{"formula": "SnGe3Si", "sg": "R3m", "case": "Ga substituting for Sn (site 1 of 2), 1 in 6", "xc": "DFT-HSE06", "density of electronic states g(E) within roughly 0.4 eV on either side of the Fermi level [states/eV per atom]": 0.081}
{"formula": "RuAl2", "sg": "Fddd", "case": "In substituting for Ru, 1 in 8", "xc": "DFT-HSE06", "calculated electronic gap between occupied and empty levels [eV]": 0.000}
{"formula": "MgCdSeTe", "sg": "R3m", "xc": "DFT-r2SCAN", "elastic constant C44 [GPa]": 13.03, "Voigt-Reuss-Hill Poisson ratio ν_VRH": 0.342, "isotropic aggregate VP [km s⁻¹]": 3.716, "aggregate shear-wave velocity VS [km s⁻¹]": 1.821, "θD from elastic constants [K]": 194.5}
{"formula": "Ga₅P₂Sb₃(1 0 0) surface", "sg": "Imm2", "case": "4.1 Å film", "xc": "DFT-r2SCAN", "ionization potential (IP) [eV]": 5.3}